Calculated properties

| crystal | space group | case | theory | remark | result | observed |
|---|---|---|---|---|---|---|
| zinc-blende AlP | F-43m | B(Al) center, 1 in 27 | HSE06 | doubtful: the step to a band edge, which was taken from another method's bands, may not hold here | calculated widest gap near the Fermi level 2.379 eV; calculated gap between filled and empty levels 2.379 eV | undoped AlP (F-43m): band gap = 2.45 eV (300 K, indirect) |
| FeGa3 | P4_2/mnm | Hf(Fe) center, 1 in 8 | HISS | - | calculated widest gap near the Fermi level 0.621 eV; calculated gap between filled and empty levels 0.621 eV | - |
| Sc3AlO6 | Cmc21 | N substituting for O (site 2 of 4), 1 in 24 | SOGGA11 | - | calculated widest gap near the Fermi level 2.977 eV; calculated gap between filled and empty levels 0.907 eV | - |
| AsGa5InSb5 | P2 | - | HSE06 | - | calculated widest gap near the Fermi level 0.570 eV; calculated gap between filled and empty levels 0.570 eV | - |
| BO5PSr | P3_121 | neutral H(i) center, 24-atom cell | HSE06 | - | calculated widest gap near the Fermi level 4.296 eV; calculated gap between filled and empty levels 4.296 eV; net spin moment of the cell 1 μB | - |
| HgS2SeZn2 | R3m | P(S) center (next to 4 Zn), 1 in 8 | PBEsol | doubtful | calculated widest gap near the Fermi level 0.322 eV | - |
| Ga5Al3P5As3 | P1 | - | WC | - | calculated widest gap near the Fermi level 0.435 eV; calculated gap between filled and empty levels 0.435 eV | - |
| ordered Sr0.5Ca0.5Ga2O4 | Imm2 | - | DD-RSH-CAM | - | calculated widest gap near the Fermi level 6.691 eV; calculated gap between filled and empty levels 6.691 eV | - |
| AlB2Ga2P5 | Cm | S(P) center (site 5 of 5), 6.67% S | HSE06 | - | calculated widest gap near the Fermi level 1.234 eV; calculated gap between filled and empty levels 0.000 eV | - |
| palmierite-type O8Sr3V2 | - | Ga(V) center, 1 in 4 | HSE06 | - | calculated widest gap near the Fermi level 3.175 eV; calculated gap between filled and empty levels 0.000 eV; net spin moment of the cell 2 μB; largest spin moment on one atom 0.488 μB | undoped O8Sr3V2 (rhombohedral, R-3m): optical gap = 3.85 eV (fundamental absorption boundary, optical absorption) |
| CdCsKSn | Amm2 | - | r2SCAN+D3(BJ) | - | calculated widest gap near the Fermi level 0.282 eV; calculated gap between filled and empty levels 0.282 eV | - |
| MgTiNb2O8 | C2 | neutral O vacancy (site 4 of 4), 24-atom cell | HSE06 | - | calculated widest gap near the Fermi level 2.898 eV; calculated gap between filled and empty levels 0.899 eV | - |
| PdS4Sn | C2/m | neutral S(Sn) center, 36-atom cell | DD-PBE0 | - | calculated widest gap near the Fermi level 0.925 eV; calculated gap between filled and empty levels 0.925 eV | - |
| CaO4W | I4_1/a | - | HSE06 | - | calculated widest gap near the Fermi level 5.710 eV; calculated gap between filled and empty levels 5.710 eV | - |
| In3GaAl4As8 | Cm | neutral In vacancy (site 3 of 3), 32-atom cell | r2SCAN | - | calculated widest gap near the Fermi level 0.765 eV; calculated gap between filled and empty levels 0.000 eV | - |
| MgZn7O8 | Cm | neutral Zn vacancy (site 5 of 7), 32-atom cell | PBEsol | doubtful: the moment doesn't fit the electron count, so bands are partly filled on this k-mesh | calculated widest gap near the Fermi level 1.088 eV; calculated gap between filled and empty levels 0.000 eV | - |